{"compound": "ZrPd7Ga2", "space_group": "I4/mmm", "method": "DFT (r2SCAN)", "cell volume per atom [Å³ per atom]": 16.2}